Computed values

amorphous InGaZnO_x (In/Ga/Zn molar ratio 2/3/1), O atom (bonded to 3 Ga; 3.52 Å from the defect) at an O vacancy (charge +2; the missing O was bonded to 2 In and 2 Ga; nearest metals Ga at 2.2 Å, In at 2.4 Å, In at 2.5 Å, Ga at 3.0 Å and Ga at 3.3 Å) | DFT (r2SCAN) (remark: such values missed their lab check; a learned potential made the glass) | NQCC C_Q for ¹⁷O 5.62 MHz | quadrupole asymmetry parameter η 0.09
reaction SiF₃-SiH₂BH₃⁻ + HF₂⁻ in water that cleaves the Si-Si bond (cluster model of B-doped silicon), 3 further explicit waters, etchant at 1 mol/L | r2SCAN-D4/SMD//B3LYP-D4 (remark: this method missed its lab check; continuum solvation is poor at so high a charge) | ΔG of the reactant complex vs. separated reactants (25 °C) 30.0 kJ mol⁻¹ | product-complex free energy at 25 °C, referenced to the free reactants -131.7 kJ mol⁻¹
the aqueous equilibrium [Co(C2H8N2)(H2O)4]³⁺ + C2H8N2 ⇌ [Co(C2H8N2)2(H2O)2]³⁺ + 2 H2O, ligand, in any protonation state: ethylenediamine | ωB97M-V/SMD//B3LYP-D4 with 12 explicit outer waters plus a DLPNO-CCSD(T) correction found without them (remark: the same calculation in ωB97M-V/SMD missed its lab check; the method's mean absolute error on like measurements is 2.3 log units; a structure keeps a stray imaginary mode) | binding constant expressed as log10 K at 25 °C 21.0
clean rutile SnO₂ (110) surface, ordered monolayer of the thiol C11H24OS (R-SH → RS* + H*, R = 11-hydroxyundecyl, H* on a surface anion), 4.66 molecules per nm², 2 per cell | optB88-vdW on rev-vdW-DF2 geometries (remark: not checked against measurements; sensitive to the slab's thickness) | reaction energy per molecule relative to the uncoated surface and gas-phase molecules (negative = favorable) -2.60 eV